C49 HfSi2 in Cmcm, neutral Si vacancy (next to 4 Hf and 4 Si), 30-atom cell, Si-rich by PET-OMat-S (machine-learned potential) → formation energy 1.53 eV
Li₇Pb₂ in Cmmm, neutral missing Li atom (VLi) (site 1 of 6), Pb-rich environment, 36 atoms per supercell by DFT (r2SCAN) → formation energy 0.24 eV
α-CaH₂, neutral F interstitial defect (Fᵢ), Ca-rich environment, 24 atoms per supercell by DFT (r2SCAN) (remark: doubtful: it includes the strain energy of another functional's geometry) → formation energy -3.26 eV
SnCuPF in P4/mmm, neutral missing P atom (VP), 32-atom simulation cell, with respect to the elemental phases by DFT-PBEsol (remark: doubtful: it includes the strain energy of another functional's geometry) → formation energy 1.24 eV
Sn₃GeO₈ in P2/m, neutral missing O atom (VO) (site 2 of 4), 24-atom simulation cell, with respect to the elemental phases by LAK (remark: doubtful: it includes the strain energy of another functional's geometry) → formation energy 4.89 eV
LaGaO₃ in Imma, neutral Ga-on-La antisite (GaLa), 30-atom simulation cell, with respect to the elemental phases by DFT-PBEsol → formation energy 6.08 eV
IrCu in R3̄m, neutral missing Ir atom (VIr), Cu-rich environment, 32 atoms per supercell by DFT-PBEsol → formation energy 1.99 eV
Mo₂S₂SeTe in P3m1, neutral missing Se atom (VSe), 24-atom simulation cell, with respect to the elemental phases by rev-vdW-DF2 → formation energy 3.01 eV